First-principles data

| Crystal | Case | Method | Remark | C 1s BE (vs. E$_{vac}$ of the adsorbate-free surface, one-point calibration to experiment) [eV] |
|---|---|---|---|---|
| hydroxylated α-cristobalite SiO$_2$(101) (single silanols, 4.9 OH/nm²) | C atom (in C8H19HfN2O2; bonded to 2 H, N and C; one of 2 alike) of the adsorbed product of the step O-Hf(NEtMe)3* + AcOH → O-Hf(NEtMe)2(OAc)* + HNEtMe (earlier: Hf(NEtMe)4 binds at O-H and loses NEtMe as HNEtMe), at a coverage of 0.61/nm² | HSE06 ΔSCF on r²SCAN+rVV10 geometries | its lab check passed, but had no case like this; the product may have lower forms | 290.59 |